First-principles data

Hf6Al2N (space group Fm-3m), (111) surface, 5.0 Å film by GGA-PBEsol → density of states within about 0.2 eV of the Fermi level 1.013 states/eV per atom
Al2Ga2NP3 (space group R3m) by HISS → computed band gap 1.23 eV
SnMgSr(010) slab (space group Pnma), t_film = 7.3 Å by HSE06 → computed smallest direct gap 0.428 eV
BiCu6O8 (space group Fm-3m), neutral Bi self-interstitial (Bi_i), 30 atoms per supercell, pure elements as reference by LDA (remark: doubtful: it includes the strain energy of another functional's geometry) → formation energy 0.79 eV
Ga2Ca8Si(100) slab (space group C2/m), t_film = 8.5 Å by r²SCAN → work function 2.72 eV
Ta3Hf2(001) slab (space group C2/m), t_film = 14.5 Å by r²SCAN → work function 3.35 eV
InZn3Ca4 (space group I4/mmm), neutral vacancy on the Ca sublattice (VCa), supercell of 32 atoms by r²SCAN (remark: doubtful) → density of states within about 0.4 eV of the Fermi level 0.601 states/eV per atom
ZnCaP(110) slab (space group C2/m), t_film = 14.9 Å by GGA-PBEsol → work function 3.73 eV
Hf4C3O (space group Cmmm), neutral C vacancy (site 1 of 2), 32-atom cell, from the pure elements by HSE06 (remark: doubtful: it includes the strain energy of another functional's geometry) → formation energy 3.29 eV
Li2RbSbBr6 (space group R-3) by vdW-DF3-opt2 → computed widest gap near the Fermi level 2.916 eV, computed gap between filled and empty levels 2.916 eV
Nb5Ir4Rh (space group P4/mmm), (101) surface, 11.2 Å film by GGA-PBEsol → work function 4.27 eV
PdNi4Co5Fe2 (space group C2/m) by PET-OMat-S (machine-learned potential) → bulk modulus 177 GPa
tetragonal zircon VBiO4 (space group I4_1/amd), P-for-O substitution (P_O), substituted fraction x = 1/24 by r2SCAN+D3(BJ)-ATM → computed widest gap near the Fermi level 1.002 eV, computed gap between filled and empty levels 1.002 eV
RhAl3 (space group P63/mmc), (0001) surface, 7.7 Å film by r²SCAN → work function 3.68 eV
SrPdSe2 (space group Cmcm) by GGA-PBEsol → volume 25.3 Å³/atom
SeS7 (space group P1) by PBEsol+D3 (remark: doubtful: it includes the strain energy of another functional's geometry) → energy of mixing from Se and S in the C2221 structure 8.395 meV/atom